{"compound": "F-covered monoclinic ZrO2(-111), 18.0 F atoms/nm²", "system": "reaction Zr* + 4 F* + HCl(g) → Zr vacancy + ZrF3Cl(g) + HF(g) at a top Zr atom (originally bonded to 6 F; already out on the surface, 6.4 Å from its lattice site), surface: rebuilt, cell area: 1.33 nm²", "method": "ωB97M-V//r²SCAN+rVV10", "remark": "r2SCAN+rVV10 missed its lab check on which materials etch; the surface has many rebuilt forms, and lower ones may exist; the surface is metastable, as it has a lower form", "overall reaction energy, normalized per atom removed [eV]": 2.75}
{"compound": "β-ZrF4(100) plus one ZrF4 formula unit", "system": "reaction Zr* + 4 F* + SiBr4(g) → ZrF3Br(g) + SiFBr3(g) at the added Zr atom (originally bonded to 6 F), 1.54 nm^2 surface supercell", "method": "rev-vdW-DF2//r²SCAN+rVV10", "remark": "r2SCAN+rVV10 missed its lab check on which materials etch", "overall reaction energy, normalized per atom removed [eV]": 1.09}
{"compound": "LaCl3(10-10)", "system": "reaction La* + 3 Cl* + 2 THF(g) → La vacancy + LaCl3(THF)2(g) at a top La atom (originally bonded to 8 Cl), 1.96 nm^2 surface supercell", "method": "ωB97M-V//r²SCAN+rVV10", "remark": "not checked against measurements", "overall reaction energy, normalized per atom removed [eV]": 2.90}
{"compound": "fluorine-terminated bixbyite-type Y2O3(111) with a F surface density of 3.1 nm⁻²", "system": "reaction Y* + 3 F* + 2 Ga(NMe2)3(g) → Y vacancy + YF(NMe2)2(g) + 2 GaF(NMe2)2(g) at a top Y atom (originally bonded to 3 O and 3 F), 1.94 nm^2 surface supercell", "method": "RPBE//r²SCAN+rVV10", "remark": "r2SCAN+rVV10 missed its lab check on which materials etch", "overall reaction energy, normalized per atom removed [eV]": 7.18}
{"compound": "HfF4(100) with one added HfF4 unit", "system": "reaction Hf* + 4 F* + 2 CH3OH(g) → HfF2(OCH3)2(g) + 2 HF(g) at the added Hf atom (originally bonded to 6 F), 1.52 nm^2 surface supercell", "method": "rev-vdW-DF2//r²SCAN+rVV10", "remark": "r2SCAN+rVV10 missed its lab check on which materials etch", "overall reaction energy, normalized per atom removed [eV]": 2.14}
{"compound": "SnF4(001)", "system": "reaction Sn* + 4 F* + 2 CH3SH(g) → Sn vacancy + SnF2(SCH3)2(g) + 2 HF(g) at a top Sn atom (originally bonded to 6 F), 1.65 nm^2 surface supercell", "method": "r²SCAN+rVV10", "remark": "this method missed its lab check on which materials etch", "overall reaction energy, normalized per atom removed [eV]": 4.03}
{"compound": "ScF3 bulk phase", "space_group": "Pm-3m", "system": "etch reaction ScF3(s) + 3 CH3COOH(g) → Sc(CH3COO)3(g) + 3 HF(g)", "method": "RPBE//r²SCAN+rVV10", "remark": "only r2SCAN+rVV10 has a lab check's verdict", "overall reaction energy, normalized per atom removed [eV]": 2.55}
{"compound": "beta-PbF2 (111)", "system": "reaction Pb* + 2 F* + 2 pyridine(g) → Pb vacancy + PbF2(py)2(g) (py = pyridine) at a top Pb atom (originally bonded to 7 F), 1.35 nm^2 surface supercell", "method": "r²SCAN+rVV10", "remark": "not checked against measurements; the vacancy's form may be peculiar to r2SCAN+rVV10", "overall reaction energy, normalized per atom removed [eV]": 1.22}